Calculated properties

GGA-PBEsol predicts that MnFePt3Ni3 (C2/m) has a formation energy of -0.2 eV/atom.

GGA-PBEsol predicts that Zr₈In₄Zn₃Ga (I4/mmm) has a formation energy of -0.4 eV/atom.